TiGeO4 [I-4m2]; DFT-PBEsol (remark: without LO-TO splitting); maximum zone-center phonon frequency (no LO-TO splitting) 743 1/cm